| formula | symmetry | method | calculated largest energy gap near the Fermi level [eV] | calculated energy of the lowest unoccupied state relative to the highest occupied state [eV] |
|---|---|---|---|---|
| hexagonal WMo2SnS8 | P-6m2, No. 187 | HISS+SOC | 0.618 | 0.618 |